Simulation summary

The (1 0 0) face of TiRhPtAu in I-4m2 (film 5.9 angstroms in thickness) was studied in r2SCAN+SOC, where its work function φ equals 4.7 eV.